Calculated properties

DFT-PBEsol predicts that Al2TaNbO8 in No. 44 has an E_f of -2.94 eV/atom.